First-principles data

[r2SCAN] orthorhombic CePtZn (001) surface (space group Pnma), terminated by Ce over Pt: outer atoms move out from slab middle (Ce) = -0.05 Å
[r2SCAN] triclinic zinc orthoborate (001) surface (space group P-1), terminated by O over ZnB: outer atoms move out from slab middle (O) = -0.28 Å
[r2SCAN] CsCl-type LaIn (111) surface (space group Pm-3m), terminated by half a plane of In over La: outer atoms move out from slab middle (In) = -0.37 Å
[r2SCAN] orthorhombic Pt₂AuZn₄ (010) surface (space group Cmmm), terminated by half a plane of AuZn₂ over Pt: outer atoms move out from slab middle (Zn) = -0.19 Å, outer atoms move out from slab middle (Au) = 0.32 Å
[r2SCAN+U] FeSnF4 (space group P-1), (001) surface, ending in Sn over 2 F: outer atoms move out from slab middle (Sn) = -0.35 Å
[r2SCAN] orthorhombic sodium amide (101) surface, terminated by H over Na: outer atoms move out from slab middle (H) = 0.00 Å
[r2SCAN] tetragonal Cu₂InAlS₄ (001) surface (space group I-42m), terminated by half a plane of Cu over 2 S: outer atoms move out from slab middle (Cu) = -1.04 Å
[r2SCAN] CoFe2Se4 (space group C2/m), (20-1) surface, ending in Se over Se and Fe: outer atoms move out from slab middle (Se) = 0.00 Å
[r2SCAN+U] tetragonal Zn₂VO(PO₄)₂ (100) surface (space group I4cm), terminated by half a plane of VO over O: outer atoms move out from slab middle (V) = -1.11 Å, outer atoms move out from slab middle (O) = 0.36 Å
[r2SCAN+rVV10] monoclinic B₂S₂O₉ (001) surface (space group C2), terminated by O over SO: outer atoms move out from slab middle (O) = 0.02 Å
[r2SCAN+rVV10] Sb4Se3S3 (space group P21/m), (103) surface, ending in Se over S (out of SbS2), SbSe, 2 Sb, SbS (out of SbS2) and Se: outer atoms move out from slab middle (Se) = -0.10 Å
[r2SCAN+U] hexagonal strontium nickelate (11-20) surface (space group P6₃mc), terminated by O over SrNiO: outer atoms move out from slab middle (O) = -0.14 Å